First-principles data

## NiPtS2 (space group C2/m)
the learned potential PET-OMATPES, at its own relaxed structure and not DFT's results
volume V after geometry optimisation with a machine-learned force field: 16.41 Å3/atom
MLIP formation energy (MLIP-relaxed structures): -0.298 eV atom⁻¹
energy relative to competing phases from a machine-learning potential at its own optimized geometries: 196 meV per atom